{"compound": "Cu4O9As2", "space_group": "P-1, no. 2", "method": "HSE", "electronic permittivity": 3.65, "refractive index": 1.91, "birefringence": 0.131, "reflectance below the gap": 0.098, "electronic polarisability [Å³ per formula unit]": 20.3}
{"compound": "β-Tm2Si2O7", "system": "holes", "method": "r2SCAN + SOC", "Seebeck coefficient at 600 K (doping 1e+18 per cm³) [μV/K]": 799, "Seebeck coefficient at 600 K (doping 1e+19 per cm³) [μV/K]": 600, "Seebeck coefficient at 600 K (doping 1e+20 per cm³) [μV/K]": 403, "Seebeck coefficient at 600 K (doping 1e+21 per cm³) [μV/K]": 215}
{"compound": "potassium holmium copper selenide (KHo2CuSe4)", "space_group": "Cmcm, no. 63", "method": "r2SCAN+rVV10 and r2SCAN", "strongest infrared line [cm-1]": 164, "strongest infrared line's intensity [km/mol]": 300, "total infrared intensity [km/mol]": 1649, "highest polar longitudinal frequency [cm-1]": 221}
{"compound": "ScPS4", "space_group": "P-1, no. 2", "system": "temp. 600 K", "method": "r2SCAN+rVV10", "median free path (heat carriers) [nm]": 16, "median speed (heat carriers) [km/s]": 2.6, "median lifetime (heat carriers) [ps]": 5.5}